Computed values

C12H14ClN3 in P-1
functional: DFT (r2SCAN)
r2SCAN gap without the coupling: 1.88 eV

rhombohedral Rb<sub>2</sub>K<sub>2</sub>HgBi<sub>2</sub> in R-3m
functional: DFT (r2SCAN)
r2SCAN gap without the coupling: 0.77 eV

rhombohedral Ba<sub>3</sub>LaIrO<sub>6</sub> in R-3c
functional: DFT (r2SCAN)
r2SCAN gap without the coupling: 1.88 eV

triclinic C<sub>15</sub>H<sub>16</sub>BrNO<sub>5</sub> in P-1
functional: DFT (r2SCAN)
r2SCAN gap without the coupling: 2.51 eV

C16H32N2O9 in C2
functional: DFT (r2SCAN)
r2SCAN gap without the coupling: 5.52 eV

rhombohedral KTlAg<sub>2</sub>Cl<sub>6</sub> in R3
functional: DFT (r2SCAN)
r2SCAN gap without the coupling: 0.99 eV

monoclinic Na<sub>3</sub>PbF<sub>7</sub> in Cm
functional: DFT (r2SCAN)
r2SCAN gap without the coupling: 3.61 eV

SrLaAlS4 in P21/m
functional: DFT (r2SCAN)
r2SCAN gap without the coupling: 2.16 eV

triclinic C<sub>26</sub>H<sub>20</sub>O<sub>4</sub> in P-1
functional: DFT (r2SCAN)
r2SCAN gap without the coupling: 4.15 eV

tetragonal Fr<sub>2</sub>PdF<sub>4</sub> in P4/mmm
functional: DFT (r2SCAN)
r2SCAN gap without the coupling: 2.39 eV

C18H18N2O in P-1
functional: DFT (r2SCAN)
r2SCAN gap without the coupling: 2.71 eV

monoclinic FrBaNbS<sub>4</sub> in P2<sub>1</sub>/m
functional: DFT (r2SCAN)
r2SCAN gap without the coupling: 2.59 eV